DFT results

The mean line of the regular Ga atoms inside the GaAs in a stack of HfO2/GaAs(110) interface was studied in r2SCAN ΔSCF on HSE06 geometries (remark: one small model of the interface), where its difference of the Ga 2p binding energy from that of gaseous GaCl3 (the solid's counted from the valence band maximum of GaAs, and the gas's from the vacuum level) equals -9.39 eV.
The mean line of the regular Ga atoms inside the GaAs in a stack of Al2O3 on gallium-terminated (001) GaAs was studied in HSE06 ΔSCF (remark: one small model of the interface), where its difference of the Ga 2p binding energy from that of gaseous GaCl3 (the solid's counted from the valence band maximum of GaAs, and the gas's from the vacuum level) equals -9.63 eV.